First-principles data

## Fe2As2O7 in C2/m
PBEsol results
density of states N(E) averaged over approximately E<sub>F</sub> ± 0.4 eV: 0.489 states/eV per atom
spin polarisation near the Fermi level: -96.53 %
G<sub>H</sub>: 34.72 GPa
VRH Young's modulus: 95.85 GPa
maximum site-projected spin moment: 3.529 μ_B
isotropic Poisson ratio (VRH): 0.380

## As<sub>2</sub>BrClSr<sub>4</sub> in P2/m
PBEsol results
lowest optical phonon frequency at Γ (imaginary shown as negative): 52.20 cm⁻¹

## YZr<sub>2</sub> intermetallic in R-3m
PBEsol results
atomic volume: 24.8 Å^3/atom

## cesium rubidium sodium fluoride CsRb<sub>2</sub>NaF<sub>4</sub> in Imm2
r2SCAN results
remark: doubtful
m<sub>h</sub>* (harmonic average over directions): 4.320 m0

## In<sub>2</sub>S<sub>2</sub>Se in R-3m
r2SCAN+rVV10+SOC results
m<sub>h</sub>* (harmonic average over directions): 0.727 m0

## La<sub>3</sub>Sn intermetallic in Pm-3m
AM05 results
density of states N(E) averaged over approximately E<sub>F</sub> ± 0.2 eV: 1.302 states/eV per atom

## Cd<sub>3</sub>MgSeTe<sub>3</sub> in R3m
HSE06 results
atomic volume: 33.1 Å^3/atom

## lead magnesium selenide Pb<sub>3</sub>MgSe<sub>4</sub> in R-3m
HSE06 results
calculated min. direct gap: 0.818 eV